Simulation summary

OH-terminated monoclinic HfO₂(1̄11) (2.3 terminal and 2.3 bridging OH nm⁻²), inhibitor layer of butanethiol (bound by BuSH + OH* → C4H9S* + H2O), 1.31 nm² cell; optB88-vdW//r2SCAN+rVV10 (remark: r2SCAN+rVV10 missed its lab check on layers' densities and losses); differential reaction energy per molecule between coverages of 0 and 0.8 nm⁻²: -0.33 eV
TiN (100), bare, inhibitor layer of phenylphosphonic acid (bound by PhPO3H2 → PC6H6O3* + ½ H2), 1.78 nm² cell; RPBE//r2SCAN+rVV10 (remark: r2SCAN+rVV10 missed its lab check on layers' densities and losses; its electronic state is in doubt); differential reaction energy per molecule between coverages of 0 and 0.6 nm⁻²: -1.42 eV